formula; symmetry; method; remark; result; measured
Ag3 Bi1 Cs6 Ta2 Te12; Fddd, no. 70; r2SCAN+rVV10; -; magnetic moment 0.00 Bohr magnetons per atom; -
ordered Ba0.5Ca0.5F2; I4_1/amd, no. 141; r2SCAN+U; -; E_f -4.17 eV per atom; -
Ac2 Mo3 S12; C2/c, no. 15; r²SCAN; -; "density 4.02 g/cm³; formation energy with respect to competing phases 277 meV atom⁻¹; cohesive energy of the solid 4.50 eV per atom"; -
Ca1 Pt1; P6_3/mmc, no. 194; r²SCAN; -; "rigidity modulus 31 GPa; modulus of elasticity 81 GPa"; -
ilmenite-type MgSnO3; R-3; HSE06+D3; -; theoretical VBM–CBM gap 4.76 eV; MgSnO3 (phase not stated): optical gap 3.38 eV (film, direct allowed, spray-deposited from 1:1 Mg:Sn solution, annealed at 500 C, Tauc plot)
C2 Mo2 Nb1 O2; P-3m1, no. 164; r²SCAN; -; "rigidity modulus 50 GPa; modulus of elasticity 128 GPa"; -
K2 Se4 Zn1 Zr1; Fddd, no. 70; r2SCAN+rVV10; -; "density 3.76 g/cm³; cohesive energy of the solid 3.86 eV per atom"; -
Ag3Al5S9; Cc; HSE06; -; theoretical VBM–CBM gap 2.97 eV; -
Cd1 Se4 Y2(011) slab; Cmc2_1, no. 36; r2SCAN+rVV10; perhaps lowered by a distortion; surface energy 0.73 J m-2; -
Li2 O2 Pb1(010) slab; P-1, no. 2; r²SCAN; -; IP 4.86 eV; -
As6 Cs1 Ge1 Na1 Si5; P2_1/m, no. 11; HSE06; -; theoretical lowest direct bandgap 1.90 eV; -
Ga1 Rh1 Se3; Pnma, no. 62; r²SCAN; -; "rigidity modulus 19 GPa; modulus of elasticity 49 GPa"; -